SOGGA predicts that the (110) surface of CdHg2Se2Te in Cmc21 (6.6 Å film) has an ionization potential (IP) of 5.4 eV.
LDA gives the (110) surface of BeH2 in I-42d (13.9 Å film) an ionization potential (IP) of 7.4 eV.
r2SCAN+D3(BJ) predicts that the BeZn2Se2Te(11-20) surface in P3m1, no. 156 (4.0 Å thin film) has an ionization potential (IP) of 6.0 eV.
LDA gives a 2D sheet of tin zinc oxide (Sn3ZnO4) in Amm2, no. 38 (3 layers thick) (remark: doubtful) an ionization potential (IP) of 4.3 eV.